Calculated properties

Compound  Symmetry  Functional  E_form [eV per atom]
CrVGeC  P-3m1  r²SCAN  -0.30
CuAu-I-type PdMn  -  r²SCAN  -0.55
PbNi6Y12  Im-3  r²SCAN  -0.37
Cd3Mg2TeS4  P1  r²SCAN  -1.06